First-principles data

r2SCAN gives ordered Mg0.5Zn0.5O (space group Pna21, no. 33) an electron density-of-states effective mass of 0.31 m_0, a N_C (300 K) of 4.4e+18 cm⁻³, an energy difference between the first and second conduction bands of 3.88 eV, a hole effective mass m_p* of 3.9 m_0, a valence band DOS mass of 5.1 m_0 and a N_v at 300 K of 2.9e+20 cm⁻³.